{"compound": "gas-phase reaction cyclo[C(CHCH2)CHCHCHCHCH] → cyclo[C(CCH)CHCHCHCHCH] + H2", "method": "ωB97M-V//PBE0-D3(BJ)", "remark": "not checked against measurements", "enthalpy of reaction at 298 K [kJ/mol]": 177.4}
{"compound": "the gas-phase reaction Zr(CH3O)(MeCp)2(CH3) → Zr(MeCp)2(CH3) + CH3O", "method": "optB88-vdW//PBE0-D3(BJ)", "remark": "not checked against measurements", "enthalpy of reaction at 298 K [kJ/mol]": 424.5}
{"compound": "gas-phase reaction SiMe(NMe2)3 + HF → SiF(NMe2)3 + CH4", "method": "PBE0-D3(BJ)", "enthalpy of reaction at 298 K [kJ/mol]": -157.2, "ΔS_rxn at 298 K and 1 bar [J/(mol K)]": 2}
{"compound": "gas-phase reaction Rh(thd)(C2H4)2 + NH3 → Rh(NH2)(C2H4)2 + Hthd", "system": "thd: 2,2,6,6-tetramethyl-3,5-heptanedionato", "method": "PBE0-D3(BJ)", "remark": "not checked against measurements", "enthalpy of reaction at 298 K [kJ/mol]": 157.5, "ΔS_rxn at 298 K and 1 bar [J/(mol K)]": 60}
{"compound": "gas-phase reaction Se(nPr)2 → SeH(nPr) + propene", "method": "ωB97M-V//PBE0-D3(BJ)", "remark": "not checked against measurements", "enthalpy of reaction at 298 K [kJ/mol]": 81.7, "reaction Gibbs free energy at 298 K and 1 bar [kJ/mol]": 27, "reaction Gibbs free energy at 500 K and 1 bar [kJ/mol]": -13, "reaction Gibbs free energy at 700 K and 1 bar [kJ/mol]": -52}
{"compound": "gas-phase reaction PH3 → PH2 + H", "method": "RPBE//PBE0-D3(BJ)", "enthalpy of reaction at 298 K [kJ/mol]": 323.8}
{"compound": "gas-phase reaction Al(N(CH3)2)2(dmap) → AlH(N(CH3)2)(dmap) + CH3NCH2", "system": "dmap: 1-dimethylamino-2-propoxide", "method": "CCSD(T)//PBE0-D3(BJ)", "remark": "not checked against measurements", "enthalpy of reaction at 298 K [kJ/mol]": 159.6}
{"compound": "the gas-phase reaction MoCl4 + NH3 → MoCl3(NH2) + HCl", "method": "r2SCAN-D4//PBE0-D3(BJ)", "remark": "not checked against measurements", "enthalpy of reaction at 298 K [kJ/mol]": 52.0}